Task: estimate the DFT-HSE06 result for a vacancy–N defect pair (Vac_O–N_O) in monoclinic HfO2 (#14) (charge 0, spin 1/2, on the O site with 4 Hf at a mean 2.20 Å and the O site with 3 Hf at a mean 2.08 Å, about C1 symmetry, nucleus: Hf with 5 O at 2.05 to 2.25 Å and 1 N at 2.08 Å, 3.44 Å from the atom with the most spin) (remark: hardly checked against measurements for such a metal; the orbital term is left out, and may be large; the isotropic part lacks core polarization).
Answer: ¹⁷⁷Hf Fermi contact hyperfine interaction 37.0 MHz and b(¹⁷⁷Hf) in A∥ = a + 2b 7.33 MHz